First-principles data

formula	space group	case	theory	result
tetragonal Sr<sub>5</sub>Cu<sub>2</sub>O<sub>8</sub>	I4/mmm	Pb-for-Sr substitution (PbSr) (site 2 of 2), substitution level 1/15	HSE06	lattice constant a 8.080 Å; unit cell dimension c 6.522 Å; average distance from the dopant site to its 8 nearest neighbors 2.665 Å; volume change per atom 0.459 %
A15 Ta3Au	Pm-3n	Nb substituting for Au, 1 in 8	r2SCAN	lattice constant a 5.217 Å; average distance from the dopant site to its 12 nearest neighbors 2.894 Å; volume change per atom 0.368 %
triclinic In<sub>5</sub>Al<sub>2</sub>NP<sub>6</sub>	P1	C-for-P substitution (CP) (site 3 of 6), substitution level 1/12	r2SCAN	lattice constant a 3.880 Å; lattice parameter b 8.847 Å; unit cell dimension c 9.755 Å; average distance from the dopant site to its 4 nearest neighbors 2.071 Å; volume change per atom -3.841 %
rhombohedral Al<sub>6</sub>Ge<sub>5</sub>	R-3c	-	r2SCAN	lattice constant a 11.46 Å; unit cell dimension c 11.67 Å
monoclinic Hf<sub>3</sub>SnO<sub>8</sub>	P2	Zr-for-Hf substitution (ZrHf) (site 1 of 3), substitution level 1/6	r2SCAN	lattice constant a 4.894 Å; lattice parameter b 5.725 Å; unit cell dimension c 5.220 Å; average distance from the dopant site to its 6 nearest neighbors 2.112 Å; volume change per atom 0.232 %
rhombohedral copper(I) nitrate	R-3c	Cd-for-Cu substitution (CdCu), substitution level 1/8	r2SCAN	lattice constant a 4.703 Å; unit cell dimension c 15.95 Å; average distance from the dopant site to its 6 nearest neighbors 2.294 Å; volume change per atom 3.039 %
tetragonal Ca<sub>2</sub>MnPd<sub>3</sub>As<sub>4</sub>	P-4m2	-	r2SCAN	lattice constant a 4.252 Å; unit cell dimension c 10.61 Å
wurtzite indium(III) phosphide	P6<sub>3</sub>mc	Cu-for-In substitution (CuIn), substitution level 1/24	r2SCAN	lattice constant a 4.145 Å; unit cell dimension c 6.812 Å; average distance from the dopant site to its 4 nearest neighbors 2.310 Å; volume change per atom -1.579 %
tetragonal Pb<sub>4</sub>CdS<sub>5</sub>	I4	-	HSE06	lattice constant a 9.263 Å; unit cell dimension c 5.960 Å; density 7.153 g/cc; average nearest-neighbor distance 2.768 Å; minimum nearest-neighbour distance 2.687 Å
rhombohedral Ga<sub>7</sub>P<sub>6</sub>As	R3m	Zn-for-Ga substitution (ZnGa) (site 6 of 7), substitution level 1/21	r2SCAN	lattice constant a 3.874 Å; unit cell dimension c 66.41 Å; average distance from the dopant site to its 4 nearest neighbors 2.372 Å; volume change per atom -0.192 %
rhombohedral Y<sub>3</sub>GaN	R-3m	Al-for-Ga substitution (AlGa), substitution level 1/7	r2SCAN	lattice constant a 6.706 Å; unit cell dimension c 8.211 Å; average distance from the dopant site to its 12 nearest neighbors 3.357 Å; volume change per atom 0.302 %
monoclinic SrCuMnTe<sub>3</sub>	P2<sub>1</sub>/m	-	r2SCAN	lattice constant a 8.813 Å; lattice parameter b 4.195 Å; unit cell dimension c 9.399 Å; density 5.803 g/cc; average nearest-neighbor distance 2.810 Å; β (conventional cell) 104.1 °